First-principles data

* SnGeO₄ (space group No. 31), (010) in-plane biaxial strain of -1%: DFT (PBE) electron effective mass 0.19 m0
* Ba3PbNb2O9 (space group P63/mmc), -0.5% biaxial strain in the (0001) plane: DFT (PBEsol) volume 16.4 Å³/atom